Simulation summary

r2SCAN+rVV10 gives a neutral Te vacancy (next to 3 Mo) in WMo3S4Te4 [Pmm2] (24-atom cell) an average nearest-neighbor outward relaxation at the defect site of -0.067 Å and a largest displacement of a host atom of 0.079 Å.
r2SCAN+D3(BJ) predicts that Sn₂TaS₃Te₂Se [Cm, No. 8] has a ρ of 5.913 g/cc, a mean nearest-neighbor separation of 2.610 Å, an a-axis lattice constant of 14.27 Å, a unit-cell edge length b of 3.675 Å, a lattice parameter c of 9.428 Å and a lattice parameter β (conventional cell) of 105.4 °.
PET-OMat-S (machine-learned potential) predicts that a substitutional Ga impurity at the Ge site (next to 4 Co, 1 Pd and 4 Pt) in Co₂PtPdGe₂ [P4mm, No. 99] (1-in-8 replacement) has a substitution energy E_sub of 0.14 eV.
HSE predicts that the (11-20) AlMn₄C₂As surface [P-6m2, No. 187] (7.3 Å thick film) (remark: doubtful) has a workfunction of 4.33 eV.
r2SCAN+D3(BJ) predicts that a neutral Te vacancy (next to 3 Zr) in ZrTiSe2Te2 [P3m1] (24-atom cell, from the pure elements) has a ΔEf of 3.02 eV.
LDA gives the neutral C vacancy (site 2 of 3) in Zr₆C₅O [C2/m, No. 12] (36-site supercell) a density of states within about 0.4 eV of the Fermi energy of 0.238 states/eV per atom.
SG4 predicts that neutral Mo on the vanadium site in Mo₄V₃ [R-3, No. 148] (28-site supercell) has a density of states within about 0.4 eV of the Fermi energy of 0.691 states/eV per atom.
HSE gives Pt₃Rh₂Ir₂Fe₂ [Cm, No. 8] (remark: not the ground state; doubtful) a volume of 14.1 Å^3/atom.